Simulation summary

Compound	Symmetry	Case	Functional	Result
C₁₈H₁₀Br₂O₂S₂	P2₁/c, #14	-	rVV10	CBM effective mass 1.33 m_0
Be₂Hf	P6/mmm, #191	+0.75% [112̄0] uniaxial strain	MS0	density of states within about 0.2 eV of the Fermi energy 0.520 states/eV per atom; ⟨v_F⟩ 4.968 10⁵ m/s; E(ε) − E(0) 0.538 meV/atom; uniaxial normal stress (compression negative) 1.798 GPa